DFT results

Compound  Space group  Case  Method  Result
NaSnN  P6_3mc, No. 186  -  r2SCAN+rVV10  energy of formation -0.21 eV/atom
RaBaPt2P2  P2_1, No. 4  -  r²SCAN  net moment 0.00 μB/atom
Ge5O6F8  C2/m, No. 12  -  HSE  calculated least direct gap 4.71 eV
ScW2B4  Immm, No. 71  point defect H_i  r²SCAN  binding energy of one added H atom -1.51 eV; volume that one added H atom takes up 2.9 Å³; change of the cell's net moment with one H atom added 0.00 μB